{"formula": "ordered Hf0.5Zr0.5CoAl4Sb2", "sg": "I4/mmm, No. 139", "case": "without spin polarization", "xc": "r2SCAN meta-GGA", "ΔEf [eV atom⁻¹]": -0.04}
{"formula": "Ru4ZnGa2Sn", "sg": "P4/mmm, No. 123", "xc": "r2SCAN+rVV10", "ΔEf [eV atom⁻¹]": -0.17}
{"formula": "KPt2Sn", "sg": "P63/mmc, No. 194", "case": "(0001)-oriented surface", "xc": "r2SCAN meta-GGA", "work function Φ [eV]": 1.55}
{"formula": "Ti5Al3Bi", "sg": "I4/mmm, No. 139", "xc": "r2SCAN meta-GGA", "bulk modulus [GPa]": 106}
{"formula": "NaCuP2O6", "sg": "C2/c, No. 15", "xc": "derived from HSE06, and from the study of self-trapping (r2SCAN, with the carrier's self-interaction removed), with any spin-orbit correction", "calculated conduction band minimum relative to the small hole polaron level, with any spin-orbit correction to Eg [eV]": 2.03}
{"formula": "MgHf3N", "sg": "P-3m1, No. 164", "xc": "r2SCAN meta-GGA", "magnetic moment per atom [μB/atom]": 0.00}
{"formula": "Mn3Fe4Co9", "sg": "Pm-3m, No. 221", "case": "dilute Cu dopant", "xc": "r2SCAN meta-GGA", "Cu solution enthalpy [eV]": 0.81, "heat of solution of copper at its solubility limit [eV]": 0.81, "Cu-induced volume change per dopant atom [Å³]": 1.2, "ΔH_sol(saturation) − ΔH_sol(elemental reference) [eV]": 0.00}
{"formula": "wurtz-stannite CZSiS", "case": "(120)-oriented surface", "xc": "r2SCAN meta-GGA", "specific surface energy [J/m²]": 0.33}
{"formula": "MoOsSi", "sg": "Pnma", "case": "dilute Cu solute", "xc": "r2SCAN meta-GGA", "Cu solution enthalpy [eV]": 0.35, "heat of solution of copper at its solubility limit [eV]": 0.35, "Cu-induced volume change per dopant atom [Å³]": -3.1, "ΔH_sol(saturation) − ΔH_sol(elemental reference) [eV]": 0.00}
{"formula": "Mg2ScO2(BO3)", "sg": "P2/m, No. 10", "xc": "r2SCAN meta-GGA", "ΔEf [eV atom⁻¹]": -3.15}
{"formula": "Pt5ZnSe", "sg": "P4/mmm", "xc": "r2SCAN meta-GGA", "shear modulus G [GPa]": 49, "Young's modulus E [GPa]": 136}
{"formula": "Cu6Al19Se32", "sg": "P-4", "case": "(201) surface", "xc": "r2SCAN meta-GGA", "ΔE_F* (r2SCAN) [eV]": -2.06}
{"formula": "Be2TeSe", "sg": "I-42d", "case": "(103) surface", "xc": "r2SCAN+rVV10", "specific surface energy [J/m²]": 0.80}
{"formula": "In2AlP3", "sg": "Cmc21, No. 36", "xc": "HSE06 hybrid DFT", "ΔEf [eV atom⁻¹]": -0.47}
{"formula": "CaPbCdF6", "sg": "P3m1", "xc": "r2SCAN+rVV10", "volume per atom [Å³/atom]": 14.3}
{"formula": "C15 ThMg2", "case": "H interstitial defect (H_{i})", "xc": "r2SCAN meta-GGA", "binding energy of a single interstitial H atom [eV]": 0.51, "effective volume of one added hydrogen atom [Å³]": 4.1, "change in total magnetic moment of the cell on adding one H atom [Bohr magnetons]": 0.00}